Calculated properties

diamond (carbon), complex of substitutional boron and substitutional nitrogen, charge -1, spin 1/2, about Cs symmetry, nucleus: B with 1 N at 1.52 Å and 3 C at 1.57 to 1.59 Å, part of the defect, 2.73 Å from the atom with the most spin | HSE06 (remark: in a test radical the isotropic part was over 25% off the all-electron value) | smallest-magnitude ¹¹B A-tensor principal component: 0.04 MHz | middle ¹¹B hyperfine tensor eigenvalue (ordered by magnitude): -3.75 MHz | largest-magnitude principal value of the ¹¹B hyperfine tensor: -4.63 MHz | core contribution to A<sub>iso</sub>(¹¹B): 0.64 MHz
zincblende boron nitride, nickel dopant on a boron site, charge -1, spin 1, about Cs symmetry, nucleus: B with 4 N at 1.51 to 1.59 Å, 2.59 Å from the atom with the most spin, mean of 2 alike | HSE06 (remark: in a test radical the isotropic part was over 25% off the all-electron value) | smallest-magnitude ¹¹B A-tensor principal component: 0.60 MHz | middle ¹¹B hyperfine tensor eigenvalue (ordered by magnitude): -2.62 MHz | largest-magnitude principal value of the ¹¹B hyperfine tensor: -3.16 MHz | core contribution to A<sub>iso</sub>(¹¹B): 0.25 MHz